Relaxed structures from a DFT study of these cases:
- an N vacancy with added H near the interface of pseudomorphic Al0.25Ga0.75N on GaN(0001)
- an N vacancy near the interface of pseudomorphic Al0.25Ga0.75N on GaN(0001)

They can include metastable forms and reference structures, such as a clean host or a free molecule. Learned potentials proposed many of the starting structures, and made any amorphous part.

A periodic cell (Al20Ga140HN159, charge +4), relaxed in HSE06:
320
Lattice="12.7344 0 0 0 11.0283 0 0 0 25.7721" pbc="T T T"
N 3.181 1.84 0.684
N 6.366 1.841 0.728
N 9.55 1.84 0.683
N 12.733 1.843 0.73
N 1.588 4.595 0.73
N 4.775 4.595 0.728
N 7.957 4.595 0.728
N 11.145 4.595 0.728
N -0.001 7.352 0.683
N 3.18 7.355 0.727
N 6.366 7.354 0.682
N 9.551 7.355 0.726
N 1.592 10.11 0.727
N 4.772 10.108 0.726
N 7.959 10.109 0.724
N 11.14 10.11 0.726
Ga 1.594 0.923 1.348
Ga 4.769 0.922 1.345
Ga 7.963 0.922 1.345
Ga 11.137 0.923 1.348
Ga 3.182 3.672 1.349
Ga 9.55 3.672 1.348
Ga 1.585 6.437 1.35
Ga 4.779 6.438 1.345
Ga 7.953 6.438 1.345
Ga 11.146 6.437 1.348
Ga 6.366 9.186 1.345
Ga 12.733 9.185 1.344
Ga 6.366 3.677 1.358
Ga 12.733 3.678 1.365
Ga 3.182 9.191 1.358
Ga 9.549 9.192 1.356
N 1.59 0.924 3.309
N 4.772 0.923 3.303
N 7.958 0.923 3.302
N 11.141 0.924 3.309
N 3.18 3.678 3.31
N 6.365 3.679 3.311
N 9.55 3.678 3.309
N 12.733 3.679 3.323
N 1.588 6.435 3.31
N 4.776 6.438 3.303
N 7.954 6.438 3.302
N 11.142 6.435 3.309
N 3.182 9.194 3.311
N 6.365 9.192 3.302
N 9.548 9.194 3.309
N 12.732 9.191 3.302
Ga 3.184 1.84 3.927
Ga 6.365 1.84 3.925
Ga 9.546 1.84 3.926
Ga 12.732 1.84 3.932
Ga 1.591 4.598 3.933
Ga 4.775 4.6 3.924
Ga 7.956 4.601 3.923
Ga 11.14 4.599 3.932
Ga 3.185 7.356 3.925
Ga 6.365 7.357 3.928
Ga 9.546 7.356 3.923
Ga 12.732 7.357 3.927
Ga 1.589 10.111 3.923
Ga 4.776 10.113 3.925
Ga 7.955 10.113 3.925
Ga 11.14 10.111 3.923
N 3.185 1.842 5.893
N 6.365 1.843 5.89
N 9.545 1.841 5.891
N 12.732 1.845 5.914
N 1.588 4.6 5.915
N 4.775 4.602 5.891
N 7.954 4.602 5.889
N 11.142 4.599 5.913
N 3.185 7.359 5.891
N 6.365 7.358 5.891
N 9.544 7.359 5.889
N 12.732 7.361 5.894
N 1.59 10.112 5.89
N 4.775 10.115 5.89
N 7.955 10.114 5.89
N 11.139 10.112 5.89
Ga 1.599 0.917 6.496
Ga 4.778 0.922 6.505
Ga 7.952 0.921 6.504
Ga 11.129 0.917 6.495
Ga 3.193 3.677 6.496
Ga 6.365 3.679 6.503
Ga 9.536 3.677 6.494
Ga 12.731 3.681 6.51
Ga 4.776 6.439 6.503
Ga 7.954 6.439 6.504
Ga 1.592 6.451 6.495
Ga 11.136 6.451 6.493
Ga 3.186 9.198 6.503
Ga 6.365 9.195 6.506
Ga 9.543 9.196 6.503
Ga 12.732 9.2 6.503
N 1.602 0.915 8.475
N 4.775 0.926 8.477
N 7.953 0.925 8.476
N 11.126 0.915 8.473
N 3.196 3.677 8.477
N 6.364 3.679 8.479
N 9.531 3.676 8.472
N 4.776 6.439 8.476
N 7.954 6.439 8.476
N 1.593 6.459 8.477
N 11.133 6.458 8.47
N 3.186 9.202 8.479
N 6.364 9.197 8.476
N 9.542 9.199 8.479
N 12.731 9.203 8.477
N 12.731 3.683 8.564
Ga 12.731 1.783 9.028
Ga 1.641 4.633 9.025
Ga 11.084 4.633 9.025
Ga 3.191 1.837 9.085
Ga 6.365 1.841 9.09
Ga 9.537 1.839 9.084
Ga 4.787 4.607 9.085
Ga 7.944 4.607 9.086
Ga 3.198 7.37 9.081
Ga 6.365 7.363 9.087
Ga 9.533 7.367 9.086
Ga 12.726 7.371 9.077
Ga 1.594 10.105 9.089
Ga 4.78 10.119 9.09
Ga 7.949 10.118 9.09
Ga 11.133 10.105 9.088
N 3.18 1.844 11.068
N 6.364 1.841 11.065
N 9.547 1.845 11.062
N 12.731 1.819 11.07
Ga 12.728 3.685 11.142
N 1.611 4.622 11.08
N 4.773 4.606 11.066
N 7.957 4.606 11.064
N 11.114 4.619 11.064
N 3.19 7.364 11.059
N 6.364 7.361 11.06
N 9.544 7.358 11.065
N 12.723 7.367 11.056
N 1.586 10.119 11.071
N 4.778 10.122 11.066
N 7.95 10.121 11.063
N 11.139 10.119 11.067
Ga 1.589 6.485 11.637
Ga 1.605 0.919 11.673
Ga 4.781 0.923 11.688
Ga 7.95 0.922 11.688
Ga 11.118 0.918 11.668
Ga 3.205 3.672 11.652
Ga 6.368 3.676 11.658
Ga 9.528 3.671 11.663
Ga 4.782 6.446 11.677
Ga 7.948 6.444 11.679
Ga 11.134 6.463 11.664
Ga 3.192 9.206 11.66
Ga 6.366 9.196 11.686
Ga 9.536 9.201 11.66
Ga 12.727 9.205 11.683
N 9.537 3.637 13.646
N 6.362 3.663 13.624
N 1.555 6.517 13.622
N 3.195 9.211 13.626
N 9.53 9.206 13.623
N 1.626 0.948 13.667
N 7.988 0.946 13.662
N 11.097 0.941 13.655
N 4.737 0.951 13.668
N 3.183 3.648 13.658
N 4.802 6.451 13.663
N 7.923 6.452 13.659
N 11.167 6.47 13.652
N 6.364 9.162 13.659
N 12.727 9.169 13.665
Al 3.197 1.839 14.278
Ga 6.367 1.833 14.282
Al 9.53 1.835 14.285
Ga 4.832 4.608 14.268
Ga 7.899 4.608 14.273
Ga 1.885 4.825 14.264
Ga 3.234 7.413 14.277
Al 6.366 7.368 14.265
Ga 9.494 7.41 14.284
Al 12.719 7.379 14.277
Ga 1.614 10.064 14.287
Ga 4.788 10.121 14.274
Ga 7.941 10.124 14.282
Ga 11.106 10.063 14.285
Ga 12.722 1.455 14.41
Ga 10.779 4.804 14.4
N 1.321 4.599 16.06
N 3.191 1.845 16.177
N 9.543 1.838 16.17
N 6.364 1.875 16.242
N 12.72 1.872 16.239
H 1.882 3.765 16.245
N 4.87 4.588 16.228
N 7.943 4.59 16.222
N 11.089 4.601 16.233
N 6.365 7.348 16.159
N 3.175 7.367 16.228
N 9.544 7.398 16.23
N 12.729 7.35 16.162
N 1.622 10.104 16.237
N 4.743 10.068 16.229
N 7.984 10.092 16.234
N 11.107 10.092 16.233
Ga 1.619 0.913 16.91
Ga 4.815 0.854 16.869
Ga 7.958 0.908 16.869
Ga 11.083 0.897 16.896
Ga 9.494 3.642 16.898
Al 6.444 3.673 16.86
Al 12.569 3.66 16.851
Ga 7.948 6.448 16.867
Ga 1.571 6.5 16.887
Ga 4.797 6.455 16.878
Ga 11.132 6.488 16.894
Al 3.184 9.187 16.861
Ga 6.375 9.171 16.861
Al 9.536 9.196 16.861
Ga 12.728 9.195 16.869
Ga 3.636 3.461 17.057
N 6.365 3.675 18.736
N 12.723 3.673 18.702
N 3.178 9.182 18.735
N 9.549 9.19 18.737
N 1.622 0.938 18.823
N 4.74 0.933 18.804
N 7.989 0.937 18.807
N 11.107 0.934 18.815
N 9.546 3.634 18.818
N 1.559 6.433 18.794
N 4.808 6.45 18.81
N 7.926 6.449 18.805
N 11.171 6.451 18.812
N -0.001 9.147 18.803
N 6.366 9.151 18.802
N 3.211 3.625 18.854
Ga 6.37 1.841 19.444
Al 9.542 1.831 19.445
Ga 12.725 1.842 19.444
Ga 1.571 4.582 19.427
Ga 11.139 4.595 19.447
Ga 3.189 7.358 19.443
Al 6.372 7.357 19.434
Ga 9.541 7.366 19.444
Al 12.729 7.351 19.437
Ga 1.596 10.09 19.446
Ga 4.769 10.091 19.441
Ga 7.964 10.103 19.438
Ga 11.131 10.094 19.445
Al 3.186 1.801 19.477
Ga 4.822 4.618 19.491
Ga 7.952 4.597 19.451
N 3.184 1.83 21.33
N 9.55 1.836 21.313
N 0.002 7.347 21.305
N 6.367 7.35 21.307
N 6.365 1.874 21.379
N 12.733 1.875 21.374
N 1.56 4.567 21.358
N 4.812 4.578 21.402
N 7.926 4.574 21.382
N 11.176 4.574 21.375
N 3.181 7.384 21.375
N 9.55 7.387 21.378
N 1.622 10.087 21.378
N 4.741 10.086 21.376
N 7.99 10.089 21.375
N 11.111 10.087 21.378
Ga 1.593 0.917 22.009
Ga 4.772 0.915 22.011
Ga 7.966 0.919 22.003
Ga 11.132 0.92 22.003
Al -0.001 3.673 22.001
Ga 3.182 3.663 22.008
Al 6.373 3.67 22.012
Ga 9.55 3.663 22.004
Ga 1.583 6.432 21.999
Ga 4.786 6.446 22.012
Ga 7.95 6.438 22.004
Ga 11.15 6.437 22.001
Al 3.182 9.188 22
Ga 6.368 9.179 22
Al 9.549 9.189 21.999
Ga 12.733 9.176 22.003
N 1.622 0.937 23.946
N 4.741 0.937 23.947
N 7.992 0.938 23.943
N 11.109 0.938 23.942
N 3.181 3.637 23.944
N 9.552 3.637 23.943
N 0.001 3.676 23.879
N 6.368 3.674 23.888
N 1.557 6.448 23.938
N 4.808 6.454 23.948
N 7.924 6.452 23.943
N 11.176 6.451 23.941
N -0.001 9.148 23.942
N 3.181 9.188 23.88
N 6.366 9.15 23.94
N 9.55 9.19 23.879
Al 3.182 1.837 24.563
Ga 6.368 1.841 24.557
Al 9.55 1.837 24.562
Ga 12.732 1.844 24.556
Ga 1.585 4.591 24.558
Ga 4.78 4.592 24.556
Ga 7.955 4.593 24.556
Ga 11.148 4.592 24.555
Al -0.001 7.35 24.561
Ga 3.18 7.357 24.555
Al 6.367 7.353 24.563
Ga 9.551 7.358 24.552
Ga 1.595 10.104 24.555
Ga 4.77 10.103 24.554
Ga 7.963 10.105 24.552
Ga 11.137 10.105 24.553

A periodic cell (Al20Ga140HN159, charge +4), relaxed in HSE06:
320
Lattice="12.7344 0 0 0 11.0283 0 0 0 25.7721" pbc="T T T"
N -0.001 1.843 0.727
N 3.181 1.84 0.68
N 6.366 1.842 0.721
N 9.551 1.84 0.68
N 1.588 4.596 0.726
N 4.775 4.596 0.723
N 7.957 4.596 0.723
N 11.144 4.596 0.726
N -0.001 7.353 0.681
N 3.181 7.356 0.723
N 6.366 7.354 0.676
N 9.551 7.356 0.723
N 1.592 10.111 0.724
N 4.772 10.11 0.721
N 7.96 10.11 0.721
N 11.14 10.111 0.724
Ga 1.595 0.924 1.346
Ga 4.77 0.923 1.341
Ga 7.962 0.923 1.341
Ga 11.136 0.924 1.346
Ga 3.182 3.673 1.345
Ga 9.55 3.673 1.345
Ga 1.586 6.438 1.346
Ga 4.78 6.438 1.341
Ga 7.952 6.438 1.341
Ga 11.146 6.438 1.346
Ga -0.001 9.187 1.343
Ga 6.366 9.186 1.341
Ga 6.366 3.678 1.354
Ga 12.733 3.678 1.362
Ga 3.183 9.192 1.355
Ga 9.549 9.192 1.355
N 1.59 0.922 3.307
N 4.773 0.922 3.299
N 7.959 0.922 3.299
N 11.141 0.922 3.307
N 3.181 3.677 3.306
N 6.366 3.677 3.306
N 9.551 3.677 3.306
N 12.733 3.678 3.32
N 1.589 6.434 3.307
N 4.777 6.436 3.298
N 7.955 6.436 3.298
N 11.143 6.434 3.307
N 3.183 9.192 3.307
N 6.366 9.19 3.298
N 9.549 9.192 3.307
N 12.733 9.19 3.3
Ga -0.001 1.839 3.931
Ga 3.185 1.839 3.924
Ga 6.366 1.839 3.921
Ga 9.547 1.839 3.924
Ga 1.592 4.597 3.93
Ga 4.776 4.599 3.92
Ga 7.957 4.599 3.92
Ga 11.14 4.597 3.93
Ga -0.001 7.356 3.925
Ga 3.185 7.354 3.921
Ga 6.366 7.355 3.925
Ga 9.546 7.354 3.921
Ga 1.591 10.109 3.922
Ga 4.776 10.112 3.922
Ga 7.956 10.112 3.922
Ga 11.142 10.109 3.922
N -0.001 1.841 5.912
N 3.185 1.838 5.89
N 6.366 1.84 5.887
N 9.547 1.838 5.89
N 1.589 4.596 5.911
N 4.776 4.598 5.886
N 7.956 4.598 5.886
N 11.143 4.596 5.911
N -0.001 7.358 5.891
N 3.186 7.355 5.887
N 6.366 7.354 5.888
N 9.546 7.355 5.887
N 1.591 10.108 5.89
N 4.775 10.111 5.888
N 7.957 10.111 5.888
N 11.141 10.108 5.89
Ga 1.601 0.913 6.494
Ga 4.779 0.918 6.502
Ga 7.953 0.918 6.502
Ga 11.131 0.913 6.494
Ga 3.194 3.673 6.493
Ga 6.366 3.676 6.499
Ga 9.538 3.673 6.493
Ga 12.733 3.678 6.508
Ga 1.594 6.447 6.492
Ga 4.777 6.436 6.501
Ga 7.955 6.436 6.501
Ga 11.138 6.447 6.492
Ga -0.001 9.196 6.504
Ga 3.187 9.193 6.502
Ga 6.366 9.191 6.501
Ga 9.545 9.193 6.502
N 1.603 0.909 8.475
N 4.775 0.92 8.474
N 7.956 0.92 8.474
N 11.128 0.909 8.475
N 3.198 3.671 8.471
N 6.366 3.675 8.474
N 9.534 3.671 8.471
N 4.776 6.434 8.473
N 7.956 6.434 8.473
N 1.594 6.452 8.471
N 11.138 6.452 8.471
N 3.187 9.193 8.478
N 6.366 9.191 8.47
N 9.545 9.193 8.478
N 12.733 9.195 8.481
N 12.733 3.677 8.56
Ga -0.001 1.779 9.027
Ga 1.643 4.627 9.025
Ga 11.089 4.627 9.025
Ga 3.193 1.834 9.084
Ga 6.366 1.837 9.084
Ga 9.539 1.834 9.084
Ga 4.786 4.601 9.083
Ga 7.946 4.601 9.083
Ga -0.001 7.361 9.081
Ga 3.197 7.36 9.083
Ga 6.366 7.357 9.083
Ga 9.536 7.36 9.083
Ga 1.597 10.1 9.088
Ga 4.782 10.112 9.084
Ga 7.95 10.112 9.084
Ga 11.135 10.099 9.088
N -0.001 1.813 11.073
N 3.18 1.839 11.068
N 6.366 1.837 11.058
N 9.552 1.839 11.068
Ga -0.001 3.68 11.148
N 1.614 4.612 11.065
N 4.773 4.599 11.061
N 7.959 4.599 11.061
N 11.118 4.612 11.065
N 3.185 7.35 11.062
N 9.547 7.35 11.062
N -0.001 7.354 11.064
N 6.366 7.354 11.056
N 1.589 10.112 11.073
N 4.78 10.113 11.057
N 7.952 10.113 11.057
N 11.143 10.112 11.073
Ga 1.608 0.913 11.668
Ga 4.783 0.915 11.678
Ga 7.949 0.915 11.678
Ga 11.124 0.913 11.668
Ga 3.202 3.67 11.662
Ga 6.366 3.672 11.655
Ga 9.53 3.67 11.662
Ga 4.784 6.437 11.676
Ga 7.948 6.437 11.676
Ga 1.594 6.456 11.664
Ga 11.138 6.456 11.664
Ga -0.001 9.192 11.678
Ga 3.198 9.192 11.653
Ga 6.366 9.188 11.681
Ga 9.534 9.192 11.653
N 3.187 3.639 13.649
N 9.544 3.639 13.649
N 6.366 3.661 13.619
N 3.207 9.193 13.618
N 9.524 9.193 13.618
N 1.633 0.932 13.675
N 4.744 0.939 13.651
N 7.988 0.939 13.651
N 11.099 0.932 13.675
N 4.809 6.445 13.655
N 7.923 6.445 13.655
N 1.561 6.467 13.651
N 11.171 6.467 13.651
N 6.366 9.157 13.655
N 12.733 9.155 13.667
Al 3.215 1.839 14.265
Ga 6.366 1.832 14.268
Al 9.518 1.838 14.266
Ga 4.835 4.604 14.28
Ga 7.897 4.604 14.28
Al -0.001 7.358 14.283
Ga 3.238 7.393 14.277
Al 6.366 7.362 14.262
Ga 9.494 7.393 14.277
Ga 1.632 10.034 14.27
Ga 11.1 10.033 14.27
Ga 4.794 10.119 14.276
Ga 7.938 10.119 14.276
Ga -0.001 1.353 14.435
Ga 1.93 4.796 14.398
Ga 10.802 4.796 14.398
N 3.242 1.859 16.149
N 9.49 1.859 16.149
N 6.366 1.886 16.221
N 1.567 4.589 16.225
N 4.804 4.58 16.228
N 7.928 4.58 16.228
N 11.165 4.589 16.225
N -0.001 7.365 16.166
N 3.187 7.378 16.224
N 6.366 7.351 16.154
N 9.545 7.378 16.224
N 1.636 10.079 16.224
N 4.747 10.094 16.231
N 7.985 10.094 16.231
N 11.096 10.079 16.224
N -0.001 1.927 16.256
Ga 1.884 0.815 16.913
Ga 10.848 0.815 16.913
Ga 4.826 0.914 16.864
Ga 7.906 0.915 16.864
Ga 3.221 3.664 16.893
Al 6.366 3.679 16.857
Ga 9.511 3.664 16.893
Al 12.733 3.757 16.868
Ga 4.795 6.438 16.863
Ga 7.937 6.438 16.863
Ga 1.586 6.487 16.888
Ga 11.147 6.487 16.889
Ga -0.001 9.191 16.877
Al 3.216 9.163 16.857
Ga 6.366 9.173 16.858
Al 9.516 9.163 16.857
H -0.001 1.381 17.12
N 6.366 3.679 18.733
N 12.733 3.682 18.721
N 3.181 9.192 18.73
N 9.55 9.192 18.73
N 1.628 0.939 18.795
N 4.742 0.941 18.8
N 7.99 0.941 18.8
N 11.104 0.939 18.795
N 3.181 3.642 18.811
N 9.551 3.642 18.811
N 1.558 6.455 18.808
N 4.806 6.454 18.8
N 7.926 6.454 18.8
N 11.174 6.455 18.808
N 6.366 9.155 18.799
N 12.733 9.158 18.805
Al 3.2 1.848 19.448
Al 9.532 1.848 19.448
Ga 6.366 1.853 19.44
Ga 1.589 4.599 19.445
Ga 4.79 4.6 19.44
Ga 7.942 4.6 19.44
Ga 11.143 4.599 19.445
Al -0.001 7.355 19.439
Ga 3.192 7.363 19.44
Al 6.366 7.357 19.427
Ga 9.54 7.363 19.44
Ga 1.602 10.089 19.45
Ga 4.772 10.105 19.434
Ga 7.96 10.105 19.434
Ga 11.13 10.089 19.45
Ga -0.001 1.863 19.453
N 3.182 1.841 21.31
N 9.551 1.841 21.31
N -0.001 7.356 21.307
N 6.366 7.354 21.301
N -0.001 1.877 21.369
N 6.366 1.878 21.374
N 1.557 4.578 21.374
N 4.806 4.579 21.374
N 7.926 4.579 21.374
N 11.175 4.579 21.374
N 3.182 7.392 21.373
N 9.55 7.392 21.374
N 1.622 10.094 21.376
N 4.741 10.093 21.37
N 7.991 10.093 21.37
N 11.11 10.094 21.376
Ga 1.602 0.925 22.004
Ga 4.769 0.923 21.999
Ga 7.963 0.923 21.999
Ga 11.13 0.924 22.004
Ga 3.184 3.672 22.002
Al 6.366 3.679 21.997
Ga 9.547 3.672 22.002
Al 12.733 3.682 22.001
Ga 1.583 6.442 22
Ga 4.785 6.441 21.997
Ga 7.947 6.441 21.997
Ga 11.149 6.442 22
Ga -0.001 9.182 22.004
Al 3.186 9.192 21.997
Ga 6.366 9.182 21.994
Al 9.546 9.192 21.997
N 1.623 0.942 23.94
N 4.739 0.941 23.938
N 7.992 0.941 23.938
N 11.109 0.942 23.94
N 3.181 3.639 23.94
N 9.55 3.639 23.94
N 6.366 3.679 23.877
N 12.733 3.677 23.878
N 1.556 6.454 23.939
N 4.808 6.455 23.937
N 7.924 6.455 23.937
N 11.176 6.454 23.939
N 3.182 9.193 23.876
N 6.366 9.153 23.935
N 9.55 9.193 23.876
N 12.733 9.153 23.941
Ga 6.366 1.846 24.549
Ga 4.779 4.595 24.55
Ga 7.953 4.595 24.55
Ga 3.183 7.36 24.55
Ga 9.549 7.36 24.55
Ga 4.77 10.108 24.548
Ga 7.962 10.108 24.548
Ga -0.001 1.846 24.555
Al 3.183 1.841 24.559
Al 9.549 1.841 24.559
Ga 1.586 4.595 24.553
Ga 11.146 4.595 24.553
Al -0.001 7.353 24.56
Al 6.366 7.355 24.555
Ga 1.596 10.108 24.552
Ga 11.136 10.108 24.552

A periodic cell (Al20Ga140HN159, charge +4), relaxed in HSE06:
320
Lattice="12.7344 0 0 0 11.0283 0 0 0 25.7721" pbc="T T T"
N 0 1.843 0.73
N 3.183 1.838 0.675
N 6.366 1.839 0.715
N 9.55 1.84 0.681
N 1.587 4.592 0.729
N 4.776 4.594 0.717
N 7.959 4.593 0.723
N 11.145 4.593 0.733
N 12.732 7.35 0.681
N 3.183 7.354 0.717
N 6.366 7.353 0.671
N 9.552 7.353 0.724
N 1.594 10.109 0.718
N 4.774 10.107 0.714
N 7.959 10.107 0.715
N 11.139 10.109 0.719
Ga 1.599 0.92 1.329
Ga 4.772 0.919 1.326
Ga 7.959 0.919 1.325
Ga 11.137 0.919 1.33
Ga 3.186 3.669 1.329
Ga 6.365 3.673 1.338
Ga 9.55 3.671 1.336
Ga 1.59 6.437 1.329
Ga 4.781 6.436 1.326
Ga 7.95 6.437 1.326
Ga 11.146 6.435 1.337
Ga 0 9.187 1.325
Ga 3.186 9.19 1.339
Ga 6.366 9.184 1.328
Ga 9.548 9.191 1.339
Ga -0.001 3.676 1.354
N 1.597 0.917 3.297
N 4.778 0.917 3.289
N 7.958 0.916 3.288
N 11.143 0.915 3.299
N 0 3.675 3.337
N 3.188 3.672 3.297
N 6.368 3.671 3.296
N 9.555 3.674 3.316
N 1.596 6.433 3.298
N 4.782 6.433 3.288
N 7.955 6.434 3.29
N 11.145 6.429 3.317
N 0.002 9.188 3.288
N 3.188 9.189 3.296
N 6.368 9.186 3.29
N 9.55 9.19 3.298
Ga 0.004 1.82 3.904
Ga 3.193 1.833 3.907
Ga 6.368 1.834 3.91
Ga 9.545 1.824 3.902
Ga 1.609 4.6 3.903
Ga 4.783 4.598 3.905
Ga 7.949 4.6 3.901
Ga 11.139 4.595 3.918
Ga 0.01 7.359 3.901
Ga 3.196 7.354 3.905
Ga 6.367 7.354 3.914
Ga 9.539 7.356 3.901
Ga 1.597 10.102 3.905
Ga 4.781 10.108 3.91
Ga 7.955 10.107 3.91
Ga 11.143 10.099 3.906
N 0.006 1.818 5.905
N 3.196 1.832 5.873
N 6.371 1.837 5.879
N 9.544 1.818 5.87
N 1.611 4.598 5.904
N 4.787 4.598 5.873
N 7.95 4.599 5.872
N 0.014 7.364 5.871
N 3.197 7.352 5.873
N 6.371 7.35 5.881
N 9.54 7.357 5.873
N 1.6 10.098 5.873
N 4.782 10.107 5.878
N 7.957 10.105 5.879
N 11.144 10.096 5.876
N 11.149 4.59 5.987
Ga 0.047 3.648 6.399
Ga 9.493 3.637 6.446
Ga 11.145 6.501 6.446
Ga 1.625 0.895 6.477
Ga 4.787 0.911 6.497
Ga 7.947 0.905 6.499
Ga 11.125 0.895 6.478
Ga 3.221 3.662 6.477
Ga 6.364 3.67 6.496
Ga 4.784 6.432 6.497
Ga 7.953 6.434 6.497
Ga 1.607 6.458 6.477
Ga 0.009 9.201 6.496
Ga 3.198 9.188 6.494
Ga 6.367 9.186 6.499
Ga 9.542 9.194 6.497
N 1.626 0.891 8.445
N 11.116 0.889 8.447
N 3.226 3.66 8.444
N 1.605 6.47 8.446
N 4.785 0.916 8.466
N 7.96 0.913 8.468
N 6.381 3.669 8.47
N 9.526 3.651 8.457
N 4.783 6.428 8.468
N 7.962 6.426 8.468
N 11.147 6.468 8.458
N 0.003 9.191 8.47
N 3.199 9.19 8.466
N 6.37 9.185 8.467
N 9.545 9.181 8.471
Ga 11.115 4.61 8.584
N 0.023 3.662 8.679
Ga 0.004 1.686 9.008
Ga 1.726 4.666 9.007
Ga 3.204 1.827 9.084
Ga 6.371 1.831 9.093
Ga 9.541 1.812 9.091
Ga 4.806 4.597 9.089
Ga 7.947 4.603 9.093
Ga 0.017 7.365 9.09
Ga 3.213 7.368 9.09
Ga 6.369 7.355 9.091
Ga 9.529 7.356 9.093
Ga 1.611 10.085 9.089
Ga 4.789 10.111 9.092
Ga 7.951 10.105 9.092
Ga 11.133 10.08 9.092
Ga 0.051 3.646 10.842
N 0.002 1.776 11.013
N 1.645 4.624 11.012
N 3.181 1.84 11.053
N 6.368 1.834 11.06
N 9.549 1.834 11.06
N 4.777 4.598 11.058
N 7.965 4.599 11.062
N 9.546 7.344 11.062
N 0 7.353 11.059
N 3.185 7.35 11.06
N 6.368 7.351 11.057
N 1.593 10.106 11.059
N 4.78 10.114 11.058
N 7.951 10.109 11.058
N 11.142 10.107 11.063
N 11.208 4.557 11.441
Ga 1.609 0.91 11.671
Ga 4.777 0.916 11.695
Ga 7.944 0.907 11.7
Ga 11.131 0.913 11.678
Ga 9.472 3.631 11.713
Ga 3.199 3.668 11.671
Ga 6.358 3.668 11.672
Ga 1.596 6.446 11.676
Ga 4.78 6.436 11.689
Ga 7.944 6.438 11.702
Ga 11.138 6.522 11.713
Ga 0.005 9.201 11.694
Ga 3.195 9.193 11.671
Ga 6.362 9.188 11.697
Ga 9.535 9.201 11.674
H 11.486 4.394 12.41
N 1.619 0.937 13.648
N 3.172 3.64 13.646
N 6.352 3.664 13.625
N 3.189 9.2 13.624
N 9.527 9.209 13.626
N 4.732 0.946 13.659
N 7.986 0.948 13.662
N 11.099 0.945 13.652
N 9.518 3.642 13.687
N 4.797 6.449 13.659
N 1.545 6.459 13.651
N 7.917 6.451 13.668
N 11.15 6.482 13.688
N 6.359 9.162 13.66
N 12.726 9.154 13.664
Al 3.187 1.835 14.289
Ga 6.356 1.832 14.295
Al 9.526 1.832 14.308
Ga 4.816 4.604 14.293
Ga 7.872 4.607 14.312
Ga 3.222 7.401 14.293
Al 6.354 7.368 14.278
Ga 9.48 7.42 14.312
Al 12.727 7.366 14.308
Ga 1.612 10.059 14.295
Ga 4.779 10.123 14.292
Ga 7.934 10.126 14.295
Ga 11.109 10.061 14.297
Ga 12.729 1.46 14.417
Ga 1.912 4.789 14.415
Ga 10.743 4.826 14.487
N 3.175 1.843 16.167
N 9.54 1.841 16.182
N 6.358 1.878 16.239
N 12.724 1.878 16.237
N 1.55 4.585 16.237
N 4.791 4.58 16.235
N 7.918 4.582 16.248
N 3.171 7.389 16.234
N 6.357 7.354 16.164
N 9.54 7.393 16.249
N 12.726 7.362 16.181
N 1.613 10.102 16.236
N 4.736 10.095 16.236
N 7.979 10.096 16.239
N 11.103 10.101 16.238
N 11.15 4.591 16.276
Ga 1.627 0.917 16.896
Ga 4.769 0.919 16.868
Ga 7.943 0.918 16.875
Ga 11.091 0.916 16.902
Ga 3.202 3.648 16.896
Ga 9.5 3.643 16.918
Al 6.352 3.674 16.869
Al 12.724 3.682 16.858
Ga 4.778 6.444 16.87
Ga 7.931 6.447 16.881
Ga 1.573 6.479 16.901
Ga 11.144 6.493 16.918
Al 3.183 9.197 16.863
Ga 6.356 9.184 16.866
Al 9.532 9.202 16.871
Ga 12.727 9.2 16.879
N 6.357 3.68 18.743
N 12.726 3.68 18.724
N 3.173 9.193 18.738
N 9.545 9.195 18.745
N 1.616 0.943 18.816
N 4.734 0.942 18.807
N 7.983 0.942 18.812
N 11.103 0.942 18.821
N 3.173 3.642 18.816
N 9.54 3.641 18.831
N 1.551 6.455 18.819
N 4.798 6.455 18.807
N 7.919 6.455 18.815
N 11.167 6.459 18.831
N 6.359 9.156 18.806
N 12.727 9.158 18.813
Al 3.181 1.839 19.438
Ga 6.358 1.849 19.436
Al 9.537 1.836 19.446
Ga 12.727 1.852 19.442
Ga 1.575 4.593 19.441
Ga 4.778 4.598 19.439
Ga 7.935 4.599 19.446
Ga 11.143 4.594 19.444
Ga 3.182 7.367 19.439
Al 6.358 7.358 19.43
Ga 9.535 7.369 19.447
Al 12.729 7.362 19.446
Ga 1.594 10.105 19.441
Ga 4.762 10.108 19.431
Ga 7.955 10.108 19.435
Ga 11.127 10.104 19.445
N 3.178 1.841 21.311
N 9.546 1.84 21.317
N 6.361 7.354 21.306
N 12.73 7.356 21.317
N 6.361 1.877 21.377
N 12.729 1.88 21.378
N 1.552 4.578 21.378
N 4.801 4.579 21.378
N 7.921 4.579 21.383
N 11.171 4.578 21.38
N 3.177 7.391 21.378
N 9.545 7.392 21.384
N 1.618 10.094 21.379
N 4.737 10.093 21.373
N 7.986 10.093 21.377
N 11.106 10.094 21.383
Ga 1.595 0.927 21.994
Ga 4.763 0.924 21.99
Ga 7.96 0.924 21.993
Ga 11.13 0.927 21.997
Ga 3.178 3.669 21.993
Al 6.361 3.677 21.992
Ga 9.545 3.669 21.996
Al 12.729 3.679 21.998
Ga 1.58 6.44 21.995
Ga 4.779 6.441 21.991
Ga 7.943 6.441 21.995
Ga 11.145 6.44 21.997
Al 3.179 9.193 21.99
Ga 6.361 9.183 21.987
Al 9.544 9.193 21.994
Ga 12.73 9.185 21.997
N 1.621 0.941 23.941
N 4.737 0.94 23.936
N 7.991 0.94 23.939
N 11.107 0.941 23.944
N 3.179 3.639 23.94
N 9.549 3.639 23.944
N 6.364 3.678 23.877
N 12.731 3.677 23.883
N 1.554 6.452 23.942
N 4.806 6.454 23.937
N 7.922 6.454 23.941
N 11.174 6.452 23.944
N 3.18 9.191 23.875
N 6.364 9.152 23.934
N 9.548 9.191 23.879
N 12.731 9.151 23.943
Al 3.181 1.839 24.548
Ga 6.363 1.843 24.536
Ga 12.732 1.845 24.545
Ga 1.584 4.593 24.545
Ga 4.777 4.594 24.537
Ga 7.951 4.593 24.541
Ga 11.144 4.593 24.547
Ga 3.182 7.359 24.538
Al 6.364 7.354 24.546
Ga 9.548 7.358 24.541
Ga 1.595 10.108 24.538
Ga 4.769 10.107 24.535
Ga 7.959 10.107 24.537
Ga 11.134 10.108 24.54
Al 9.547 1.839 24.552
Al 12.731 7.352 24.552
